DFT results

Calculations on a missing carbon atom complexed with scandium replacing silicon in 4H-SiC (4H polytype, charge 0, spin 1/2, on the hexagonal site of C and the quasi-cubic site of Si, about Cs symmetry) with HSE yield a total spin population on the C atoms of 0.25 electrons, a total spin population on the Sc atoms of 0.16 electrons and a total spin population on the Si atoms of 0.60 electrons.

With r2SCAN on HSE06 geometries, we obtain for substitutional molybdenum in C (Fd3̄m) (charge 0, spin 1, about Td symmetry) a total spin population on the C atoms of 0.57 electrons and a total spin population on the Mo atoms of 1.44 electrons.

Calculations on titanium replacing silicon complexed with carbon replacing silicon in beta-Si₃N₄ (P6₃/m) (charge -1, spin 1/2, about Cs symmetry) with DD-PBE0 on HSE06 geometries yield a total spin population on the C atoms of 0.01 electrons, a total spin population on the N atoms of 0.08 electrons, a total spin population on the Si atoms of 0.04 electrons and a total spin population on the Ti atoms of 0.87 electrons.

Calculations on fluorine replacing oxygen complexed with carbon replacing oxygen in ferroelectric orthorhombic HfO₂ (charge +2, spin 1/2, on the O site with 3 Hf at a mean 2.10 Å and the O site with 3 Hf at a mean 2.10 Å, about C1 symmetry) with PBEsol on HSE06 geometries (remark: the electron may be partly the host's own) yield a total spin population on the C atoms of 0.58 electrons, a total spin population on the F atoms of 0.02 electrons, a total spin population on the Hf atoms of 0.14 electrons and a total spin population on the O atoms of 0.26 electrons.

Calculations on titanium replacing indium complexed with carbon replacing oxygen in c-In₂O₃ (charge +2, spin 1/2, on the In site with 6 O at a mean 2.19 Å, about C1 symmetry) with DD-PBE0 on HSE06 geometries yield a total spin population on the C atoms of 0.57 electrons, a total spin population on the In atoms of 0.10 electrons, a total spin population on the O atoms of 0.32 electrons and a total spin population on the Ti atoms of 0.01 electrons.

Calculations on a hydrogen interstitial complexed with substitutional carbon in diamond-cubic Ge (at the measured lattice, charge 0, spin 1/2, about C3v symmetry) with HSE yield a total spin population on the C atoms of 0.07 electrons, a total spin population on the Ge atoms of 0.80 electrons and a total spin population on the H atoms of 0.14 electrons.

Calculations on a phosphorus-on-indium antisite complexed with carbon replacing phosphorus in zincblende InP (F4̄3m) (charge 0, spin 1/2, about Cs symmetry) with HSE yield a total spin population on the C atoms of 0.05 electrons, a total spin population on the In atoms of 0.19 electrons and a total spin population on the P atoms of 0.75 electrons.

With HSE, we obtain for tantalum replacing hafnium complexed with carbon replacing oxygen in ordered Hf₀.₅Zr₀.₅O₂ (Pc) (polar orthorhombic phase, Hf and Zr in alternate (001) planes, charge 0, spin 1/2, on the O site with 2 Hf and 1 Zr at a mean 2.11 Å, about C1 symmetry) (remark: this charge is never the stable one) a total spin population on the C atoms of 0.68 electrons, a total spin population on the Hf atoms of 0.01 electrons, a total spin population on the O atoms of 0.23 electrons, a total spin population on the Ta atoms of 0.07 electrons and a total spin population on the Zr atoms of 0.01 electrons.